Calculated properties

[PBE+U] BiNi7O12 (Cm): average volume per atom = 9.9 Å^3/atom
[SevenNet-0 (machine-learned potential)] tetragonal CsRb3F2Br2 (I4/mmm, #139): average volume per atom = 35.7 Å^3/atom